Simulation summary

Q: What does DFT-r2SCAN give for AlB5P5As (space group Pm)?
A: The shortest center-to-vertex distance in the P coordination polyhedron is 1.966 Å and the maximum distance from P to its first-shell neighbors is 2.264 Å.

Q: What does DFT-r2SCAN give for Sc4PAsBi2 (space group P2/m)?
A: The shortest center-to-vertex distance in the P coordination polyhedron is 2.705 Å and the maximum distance from P to its first-shell neighbors is 2.708 Å.